Computed values

- 3C-SiC (space group F-43m, no. 216), Te substitutional on C, net charge +1, 1 unpaired e⁻, 1E20 defects/cc, free-carrier scattering omitted: r²SCAN + T-matrix and Boltzmann transport (remark: this method missed its lab check on dopants that give free carriers; the defect's scattering is probably a little low; leaves out scattering by the defect's spin or reorientation; may not be converged in the phonon mesh) drop in κ_lat at T = 300 K 64 %, defect-induced thermal resistivity at 300 K 3.5 m K/kW